Simulation summary

compound & space group & case & functional & remark & ⁷³Ge quadrupolar coupling constant [MHz] & spin-up minus spin-down electron count in the atom's Voronoi cell [electrons] \\
\hline
rutile germania & #136 & Os replacing Ge, charge +1, spin 3/2, about D2h symmetry, nucleus: Ge with 6 O at 1.85 to 1.90 Å, 3.47 Å from the atom with the most spin, mean of 4 alike & PBEsol on HSE06 geometries & the ground state is unsure; not a gapped ground state in this method & 14.2 & 0.004 \\